Computed values

Task: estimate the r²SCAN result for hexagonal CMgMo2N2 (space group P63/mmc, no. 194).
Answer: formation energy -0.76 eV/atom

Task: estimate the HSE (25% exact exchange in Si, 33% in Ge) result for germanium containing 10^20.29 gallium atoms per cm³, grown in a 10^−1.5 bar hydrogen atmosphere at 850 °C and then heat-treated at 650 °C.
Answer: acceptor level 0.00983 eV